{"formula": "Zn3HgS2Se2", "sg": "Pm, #6", "xc": "r2SCAN", "min. optical phonon freq. at Γ (imag. as negative) [cm-1]": 29.91}
{"formula": "PtMoNb2", "sg": "Fm-3m, #225", "xc": "PET-OMAD-S (machine-learned potential)", "min. optical phonon freq. at Γ (imag. as negative) [cm-1]": 120.9}
{"formula": "Y2Se3", "sg": "C2/m, #12", "case": "-1.5% (001) biaxial strain", "xc": "PET-OMat-S (machine-learned potential)", "min. optical phonon freq. at Γ (imag. as negative) [cm-1]": 72.74}
{"formula": "Bi2IrLiO6", "sg": "R3, #146", "case": "-1.2% (11-20) biaxial strain", "xc": "PET-OMat-S (machine-learned potential)", "min. optical phonon freq. at Γ (imag. as negative) [cm-1]": 92.00}
{"formula": "MnSrCs2Br6", "sg": "P-3m1, #164", "xc": "r2SCAN", "min. optical phonon freq. at Γ (imag. as negative) [cm-1]": 22.79}
{"formula": "WY6O12", "sg": "R-3, #148", "case": "(11-20) plane strained biaxially by +3%, remaining dimensions unchanged", "xc": "r2SCAN", "min. optical phonon freq. at Γ (imag. as negative) [cm-1]": 94.68, "⟨ε∞⟩": 4.159, "long-wavelength refractive index n∞ averaged over polarisation directions": 2.039}
{"formula": "Al3InSc2N6", "sg": "P-3m1, #164", "case": "-0.8% (0001) biaxial strain", "xc": "r2SCAN", "min. optical phonon freq. at Γ (imag. as negative) [cm-1]": 98.62, "average κL at 300 K [W m-1 K-1]": 15.03, "κph(300 K) perpendicular to the c axis [W m-1 K-1]": 16.42, "c-axis lattice thermal conductivity at 300 K [W m-1 K-1]": 12.24, "isotropic average of the lattice thermal conductivity tensor at 300 K in the absence of isotopic disorder [W m-1 K-1]": 15.04}
{"formula": "PbMgSSe", "sg": "P4/mmm, #123", "xc": "r2SCAN", "min. optical phonon freq. at Γ (imag. as negative) [cm-1]": -138.1}